r²SCAN+rVV10 gives the perovskite modification of SrTiO3 ((001)-oriented film under 0% biaxial strain, space group Cc) (remark: not checked against measurements; its symmetry isn't settled) a share of O in the valence band edge of 0.98 and a share of Ti in the conduction band edge of 0.93.